{"compound": "B2 TiRu", "space_group": "Pm-3m, #221", "method": "AM05", "electronic density of states near the Fermi level (within about 0.4 eV) [states/eV per atom]": 0.287}
{"compound": "ordered In1.5Ga1.5S4", "space_group": "Imm2, #44", "method": "r2SCAN+rVV10", "electronic density of states near the Fermi level (within about 0.4 eV) [states/eV per atom]": 0.270}
{"compound": "Ta2NbMoSe8", "space_group": "P-6m2, #187", "system": "neutral vacancy on the Se sublattice (site 1 of 4), supercell size: 36 atoms", "method": "r2SCAN+rVV10", "electronic density of states near the Fermi level (within about 0.4 eV) [states/eV per atom]": 0.596}
{"compound": "Ca2MgCu4Si3", "space_group": "C222, #21", "system": "La atom occupying a Ca lattice site, substitution level 1/6", "method": "r2SCAN+SOC", "electronic density of states near the Fermi level (within about 0.4 eV) [states/eV per atom]": 0.397}
{"compound": "LaSc2NO2", "space_group": "P-3m1, #164", "system": "neutral vacancy on the N sublattice, supercell size: 24 atoms", "method": "TASK", "electronic density of states near the Fermi level (within about 0.4 eV) [states/eV per atom]": 0.319}
{"compound": "rocksalt YS", "method": "DFT-r2SCAN", "electronic density of states near the Fermi level (within about 0.4 eV) [states/eV per atom]": 0.454}
{"compound": "Nb3Si2", "space_group": "P4/mbm, #127", "method": "DFT (LDA)", "electronic density of states near the Fermi level (within about 0.4 eV) [states/eV per atom]": 0.608}
{"compound": "La2Au3Zn4Ga", "space_group": "P-4m2, #115", "system": "neutral vacancy on the Au sublattice (4-fold site), supercell size: 30 atoms", "method": "BLYP", "electronic density of states near the Fermi level (within about 0.4 eV) [states/eV per atom]": 0.624}